DFT results

Zn-for-Al substitution at the (112)[1$\bar{1}$0] symmetric tilt grain boundary in the θ phase CuAl$_2$, solute on the roomiest Al site, 0.83 nm² of boundary per solute atom; r2SCAN (remark: not checked against measurements); solute segregation energy, referenced to a substitutional site in bulk CuAl$_2$ (negative values favour segregation) -0.19 eV